## H/Si(100)-(2×1) (two H per dimer, one on each atom), one impact of a neutral 25 eV Ar atom, incident along the normal, on a line that passes 1.92 Å from Si 1.2 Å below the top and 0.14 Å from Si 2.5 Å below the top, slab at 0 K, at the moment of the greatest force on the projectile
r2SCAN molecular dynamics results
remark: the slab is thin for this impact; one trajectory, not a mean
projectile position along the inward surface normal, with the highest host atom as zero: 1.13 Å

## Pt(111) without adsorbates, one impact of a neutral 6.8 eV Xe atom, angle to normal: 45°, impact parameters: 1.08 Å and 1.87 Å (two top-layer Pt atoms), slab temperature: 0 K, depth origin: topmost host atom, positive downward
r2SCAN molecular dynamics results
remark: one trajectory, not a mean
instantaneous penetration depth of the projectile at 1.3 fs: -4.24 Å
instantaneous penetration depth of the projectile at 24 fs: -3.72 Å
instantaneous penetration depth of the projectile at 44.4 fs: -3.26 Å
instantaneous penetration depth of the projectile at 64.8 fs: -2.80 Å
instantaneous penetration depth of the projectile at 85.7 fs: -2.35 Å
instantaneous penetration depth of the projectile at 108.3 fs: -1.96 Å

## bare W(100), one impact of a neutral 8 eV He atom, incident along the normal, on a line that passes 0.70 Å from W at the top and 1.57 Å from W 1.5 Å below the top, slab at 0 K, depths below the host's highest atom, negative above it
r2SCAN molecular dynamics results
remark: one trajectory, not a mean
instantaneous penetration depth of the projectile at 0.7 fs: -3.42 Å
instantaneous penetration depth of the projectile at 4 fs: -2.77 Å
instantaneous penetration depth of the projectile at 7.3 fs: -2.12 Å
instantaneous penetration depth of the projectile at 10.7 fs: -1.47 Å
instantaneous penetration depth of the projectile at 13.8 fs: -1.03 Å
instantaneous penetration depth of the projectile at 15.9 fs: -0.98 Å